Simulation summary

[GLLB-SC] As₂S₃ in P1̄: calculated band gap = 3.18 eV [observed: As2S3 (phase not stated): band gap = 2.5 eV (single crystal, indirect, optical absorption)]
[r2SCAN] MgHg₄S₄Te in I4̄m2: formation energy = -0.46 eV per atom
[r2SCAN] MoNbRu₄Co₂ in Pmm2: density = 11.00 g/cm³, mean distance to the nearest neighbour = 2.639 Å, lattice constant a = 3.781 Å, lattice constant b = 3.792 Å, lattice constant c = 7.490 Å, mean distance from the Mo site to its 12 nearest neighbours = 2.670 Å
[PET-OMat-S (machine-learned potential)] SrAu₂P₂ in I4/mmm (remark: without LO-TO splitting): highest zone-center phonon frequency = 293 cm⁻¹
[HSE06] Pt₂AgAuGa₄ in Pm, under biaxial strain of +2% in the (010) plane: calculated band gap = 0.00 eV
[PET-OMAD-S (machine-learned potential)] Ga₇P₃AsSb₃ in Imm2: lowest optical phonon at the zone centre (negative if imaginary) = -60.04 cm⁻¹
[HSE06] Cs₂TlCrF₆ in Fm3̄m: density = 5.314 g/cm³, mean distance to the nearest neighbour = 2.275 Å, lattice constant a = 9.264 Å, mean distance from the Tl site to its 6 nearest neighbours = 2.712 Å
[r²SCAN+rVV10] Ge₃Bi₂Se₆ in R3m, at 1.5 gigapascals: change in volume = -4.150 %
[PET-OMAD-S (machine-learned potential)] AgCuHgHfS₄ in I4̄: elastic constant C44 = 19.69 GPa, Poisson's ratio (Hill average) = 0.399, longitudinal speed of sound in a polycrystal = 3.721 km/s, transverse speed of sound in a polycrystal = 1.526 km/s, elastic Debye temperature = 183.6 K
[PET-OMat-S (machine-learned potential)] Ba₃Ag₃AuIn₂ in Cm, under biaxial strain of +0.5% in the (100) plane: volume = 31.2 Å³ per atom
[LDA] IrCu₅Al in R3m (remark: doubtful: it includes the strain energy of another functional's geometry): formation energy = 0.03 eV per atom
[optB88-vdW] Ta₂W₃C₂N₃ in Amm2: density of states within about 0.2 eV of the Fermi level = 0.196 states/eV per atom
[PBEsol] Zr₂NiSbP in P6₃/mmc: volume = 18.0 Å³ per atom
[r2SCAN] Na₂MnSnO₄ in P2/m, nonmagnetic calculation: volume = 11.0 Å³ per atom
[LDA+U] Na₂HfF₆ in P3̄1m (remark: doubtful): hole mass (harmonic mean over directions) = 6.022 m_e
[SevenNet-l3i5+D3(BJ) (machine-learned potential)] Sn₃GeO₈ in C222: bulk modulus = 145 GPa
[r2SCAN] Cu3Ag2In in C2: density of states within about 0.2 eV of the Fermi level = 0.272 states/eV per atom
[PBEsol] hexagonal SrNiO3 in P63/mmc, -1.5% uniaxial strain along [1-100]: volume = 11.6 Å³ per atom
[WC] K₂AgF₃ in P3̄m1: formation energy = -2.24 eV per atom
[r2SCAN] FeSbTe in P2₁/c, +1.5% uniaxial strain parallel to [100]: volume = 20.5 Å³ per atom
[WC] Sc₃CoCu₂Al₃ in P6̄2m: density of states within about 0.2 eV of the Fermi level = 0.922 states/eV per atom
[HSE06] MnCu₁₄Sn in P4/mmm, cell parameters taken from MnNi₁₄Sn: density of states within about 0.4 eV of the Fermi level = 0.210 states/eV per atom, spin polarisation near the Fermi level = -0.81 %, largest spin moment on one atom = 4.253 μB
[rev-vdW-DF2] W₂VTaS₈ in Imm2: volume = 18.1 Å³ per atom
[HSE06] V₂TiS₄Se₂ in P3m1: largest spin moment on one atom = 1.166 μB
[r²SCANh] K₄BeAsP in R3m: calculated band gap = 1.83 eV
[rev-vdW-DF2] AuS in P2₁/c: formation energy = -0.10 eV per atom
[LDA] Ti₂Co₃NiSiGe₃ in P1: density of states within about 0.2 eV of the Fermi level = 0.792 states/eV per atom
[PBEsol] Al₃Ga₃Sb₄As₂ in P3m1: bulk modulus = 57 GPa
[PET-OMat-S (machine-learned potential)] MgCd₂Te₃ in Cc: volume = 35.7 Å³ per atom
[r2SCAN] Zn₅In₂S₈ in I4̄m2, +0.8% uniaxial strain parallel to [110]: mean electron effective mass = 0.20 electron masses
[MACE-MPA-0 (machine-learned potential)] CdHg₃S₄ in P4̄3m, cell parameters taken from MgHg₃S₄: shear modulus (Hill average) = 13.61 GPa, Young's modulus (Hill average) = 37.86 GPa, elastic constant C11 = 66.03 GPa, elastic constant C12 = 53.76 GPa, elastic constant C44 = 23.02 GPa, Poisson's ratio (Hill average) = 0.391
[TASK] Ga₂PAs in Cm, under biaxial strain of +3% in the (010) plane, other dimensions fixed: calculated smallest direct gap = 1.633 eV [observed: GaP0.5As0.5 (alloy, F-43m): smallest direct gap = 2.04 eV (polycrystal, 1e+17 carriers per cm³, 300 K, electroreflectance)]